DFT results

Within HSE06, Sr3LaTa2Fe2O12 (P1) (spin-polarized, FM) (remark: doubtful: it includes the strain energy of another functional's geometry) is found to have a heat of formation of -2.9 eV/atom.
Within PBEsol, Al2TaN3O (Immm) is found to have a DOS within ~0.2 eV of E_F of 0.228 states/eV per atom.
Within vdW-DF3-opt2, AgAu7CuSn2 (Cm) is found to have a DOS within ~0.4 eV of E_F of 0.322 states/eV per atom.
In2AlSb3 (Cmcm) was studied in LDA (remark: doubtful: it includes the strain energy of another functional's geometry), where its heat of formation equals 0.0 eV/atom.
Within PBEsol, Y3Pt2AuIn3 (P-62m) is found to have a DOS within ~0.2 eV of E_F of 0.534 states/eV per atom.
CsTlSnF6 (P312) was studied in HSE06, where its computed smallest direct gap equals 6.328 eV.
Within PBE0, Rb5AgO2Te (P4/mmm) is found to have a mean atomic volume of 34 Å³/atom.
Within LDA, MnAl2 (P4/mmm) (spins parallel) (remark: doubtful) is found to have a mean atomic volume of 15 Å³/atom.
Within PBEsol, Ta3V2Al6 (Cmmm) is found to have a heat of formation of -0.1 eV/atom.
Within SevenNet-l3i5+D3(BJ) (machine-learned potential), CsTaSb2O8 (C2/m) is found to have a compression modulus of 20 GPa.
SnSi8C (R3m) was studied in MACE-MPA-0 (machine-learned potential) (remark: without LO-TO splitting), where its highest optical phonon frequency at Γ equals 693 cm⁻¹.
Nb2SeS (Cm) (-1% biaxial strain in the (001) plane) was studied in PET-MAD-S 1.6 (machine-learned potential), where its mean atomic volume equals 17 Å³/atom.
NbW3Se8 (Pmm2) was studied in rev-vdW-DF2, where its heat of formation equals -0.6 eV/atom.
Within r²SCAN, Au4TeSe5 (I4/m) is found to have a computed band-gap energy of 0.0 eV.
Within MVS, Cr5Ge3C (P6_3/mcm) is found to have a DOS within ~0.4 eV of E_F of 0.761 states/eV per atom, a spin polarization near the Fermi level of 43.82 % and a maximum atom-resolved spin moment of 2.323 μ_B.
Within MEAM (force field), Ti5Ni3 (P4/mmm) (under biaxial strain of +2.4% in the (001) plane) is found to have a mean atomic volume of 14 Å³/atom.
In3Ga3NSb5 (Pmm2) was studied in BEEF-vdW (remark: doubtful), where its real refractive index (193 nm) equals 0.704.
Mo2V2S3Te5 (P3m1) was studied in LDA, where its DOS within ~0.4 eV of E_F equals 0.437 states/eV per atom, its spin polarization near the Fermi level equals -11.18 % and its maximum atom-resolved spin moment equals 0.622 μ_B.
BaZn2O3 (Cmmm) was studied in PBEsol, where its conduction-band effective mass equals 0.36 m_e.
Pb3Zn2S5 (I-4m2) was studied in r²SCAN, where its conduction-band effective mass equals 1.02 m_e.
Sc4Co3 (R-3m) was studied in HSE06, where its computed band-gap energy equals 0.0 eV.
Ga2Al5P4As3 (R3m) (under biaxial strain of +0.5% in the (10-10) plane) was studied in r²SCAN, where its mean atomic volume equals 22 Å³/atom.
ReW3O12 (Im-3m) was studied in PBEsol+U, where its lowest ω_opt(Γ) (< 0 if imaginary) equals -61.00 cm⁻¹.
PtZn7Ag (Fmm2) was studied in HSEsol, where its computed band-gap energy equals 0.0 eV.
Within PBEsol, Sr4ZnCdPb4O2S12 (P-4) is found to have a conduction-band effective mass of 0.15 m_e.
KNdO2 (R-3m) (on the lattice of RbNdO2) was studied in PBEsol, where its computed band-gap energy equals 0.0 eV.
CaZrTi2O7 (C2) was studied in MACE-MPA-0+D3(BJ) (machine-learned potential), where its VRH shear modulus G equals 38.79 GPa, its Young's modulus (Voigt–Reuss–Hill average) equals 105.0 GPa, its ν_VRH equals 0.353, its longitudinal sound velocity v_l (polycrystalline) equals 6.909 km s⁻¹, its transverse wave speed c_T in a polycrystalline solid equals 3.292 km s⁻¹ and its Debye temperature from elastic constants equals 454.2 K.
Within r2SCAN+D4, AtIBr2 (Cmc2_1) (remark: doubtful) is found to have a conduction-band effective mass of 0.37 m_e.
Within PBEsol, Ni3Si (Fm-3m) is found to have a DOS within ~0.2 eV of E_F of 0.657 states/eV per atom and an average electron speed at the Fermi level of 4.575 10⁵ m/s.
Within r²SCAN, Nb7Co6 mu phase (uniaxially strained by +0.5% along [11-20]) is found to have a DOS within ~0.4 eV of E_F of 1.007 states/eV per atom, an E_strained − E_unstrained of 0.248 meV/atom and a σ_uniaxial (tensile > 0) of 1.539 GPa.
NiTi (P31m) (uniaxially strained by -1% along [0001]) was studied in PBEsol, where its net magnetic moment μ equals 0.0 μB per atom.
chalcopyrite CuAlS2 (I-42d) (+4.5% shear strain between [100] and [001]) was studied in HSE06, where its average nearest-neighbor distance ⟨d_NN⟩ equals 2.271 Å, its minimum distance from S to its nearest neighbors equals 2.248 Å and its longest S bond length in the first coordination shell equals 2.333 Å.